DFT results

r²SCAN predicts that trigonal CaBe2As2 (space group P-3m1, trigonal) has a phonon contribution to the Helmholtz free energy (T = 50 K) of 49 meV atom⁻¹, a phonon contribution to the Helmholtz free energy (T = 100 K) of 47 meV atom⁻¹, a phonon contribution to the Helmholtz free energy (T = 200 K) of 35 meV atom⁻¹, a phonon contribution to the Helmholtz free energy (T = 298 K) of 15 meV atom⁻¹, a phonon contribution to the Helmholtz free energy (T = 600 K) of -89 meV atom⁻¹ and a phonon contribution to the Helmholtz free energy (T = 1000 K) of -283 meV atom⁻¹.